Calculations on ThTaN3 (R3c) with r²SCAN yield a ΔEf of -1.70 eV atom⁻¹.

With r²SCAN, we obtain for rhombohedral Ti3WRe (R3m) a crystallographic density Dx of 10.72 g/cc, an E_coh of 6.13 eV atom⁻¹ and a DOS(EF) of 0.93 per eV per atom.

With r2SCAN+rVV10, we obtain for orthorhombic ordered ReSe1.5S0.5 (Imm2) a V/N of 19.3 A^3/atom.

Calculations on I-Cu2WS4 with HSE06 with spin-orbit coupling yield an offset of the lowest direct bandgap above the fundamental bandgap (HSE06 hybrid functional with spin–orbit interaction) of 0.35 eV and a decrease in the HSE06 bandgap on including SOC of 0.03 eV.

With r²SCAN, we obtain for hexagonal DyHgPb (P-62m) a ΔEf of -0.39 eV atom⁻¹.

Calculations on 6H-PbI2 (P3m1) with HSE yield a computed smallest direct gap of 2.88 eV. In the lab, PbI2 (P-3m1) shows a band gap of 2.4 eV (approximate).

Calculations on monoclinic SnTaO3F (Pc) with r2SCAN+rVV10 yield a ΔEf of -2.65 eV atom⁻¹.

Calculations on tetragonal Li4Zn3Ge (P-4m2) with r²SCAN yield a V/N of 14.1 A^3/atom.

Calculations on Ba2CaF6 (I4/mmm) with r²SCAN (remark: without LO-TO splitting) yield a top zone-centre optical mode of 370 cm⁻¹.

With r2SCAN+rVV10, we obtain for orthorhombic CuSi2P3 (Imm2) a ΔEf of -0.27 eV atom⁻¹.

Calculations on orthorhombic BaZn4As2 (Cmmm) with r2SCAN+rVV10 yield a ΔEf of -0.47 eV atom⁻¹.

Calculations on monoclinic S3BrCl (Pc) with r2SCAN+rVV10 yield a crystallographic density Dx of 2.60 g/cc, a ΔE vs. competing phases of 82 meV atom⁻¹ and an E_coh of 2.45 eV atom⁻¹.

Calculations on orthorhombic Mg2AuGa3 (Cmcm) with r²SCAN yield a V/N of 18.0 A^3/atom.

Calculations on rhombohedral YOCl with HSE yield a computed smallest direct gap of 6.29 eV.

With r2SCAN, of the electrons alone, at long wavelengths, we obtain for tetragonal RaHfS3 (I4/mcm) a birefringence Δn of 0.017 and an optical index n of 2.787.

With r2SCAN+D4, we obtain for monoclinic Li3Ge4Br11 (C2/m) a magnetization M of 0.00 Bohr magnetons per atom.